According to HSE, the F interstitial paired with a vacancy on the Si sublattice in 4H-silicon carbide (No. 186) (4H polytype, charge -2, spin 1/2, on the quasi-cubic site of Si, about Cs symmetry, nucleus: C with 3 Si at 1.77 Å, 3.55 Å from the atom with the most spin, mean of 2 alike) has a smallest-magnitude principal component of the carbon-13 HFC tensor of 3.74 MHz, an A(¹³C) principal value (second largest in magnitude) of 3.80 MHz, a ¹³C hyperfine tensor eigenvalue with the largest absolute value of 19.5 MHz and a core-polarization contribution to the ¹³C isotropic hyperfine coupling constant of -5.76 MHz.